Computed values

Within r²SCAN+rVV10, rhombohedral Ag3 As2 Cs2 K1 (R-3m, #166) is found to have a V/N of 31.3 Å3/atom.
hexagonal Ag1 La1 Si1 (P6$_3$/mmc, #194) was studied in r2SCAN, where its V/N equals 23.7 Å3/atom.
Within r2SCAN, PtInGe (R-3m) is found to have a V/N of 19.9 Å3/atom.
Within r2SCAN, orthorhombic Cr1 Ga3 V12 (Pmmm, #47) is found to have a V/N of 13.4 Å3/atom.